Simulation summary

We ran DFT-r2SCAN on an O atom (neighbours Zn at 2.01 Å (which has 5 O), In at 2.15 Å (6 O), In at 2.22 Å (4 O), In at 2.28 Å (6 O); 3.53 Å from the defect) at an O vacancy holding one H (charge 0; as H on metal; the missing O was bonded to 1 In, 1 Ga and 1 Zn; nearest metals Ga at 1.9 Å, Zn at 2.0 Å, In at 2.1 Å, In at 3.2 Å and In at 3.2 Å) in amorphous In-Ga-Zn oxide (In:Ga:Zn = 2:3:1) (remark: a learned potential made the glass; it may ionize in a larger cell; this form is never the stable one in HSE06) and found that its integrated s spin density within the atom's PAW sphere is 0.012 electrons and its p-projected spin density integrated over the atomic PAW sphere is 0.053 electrons.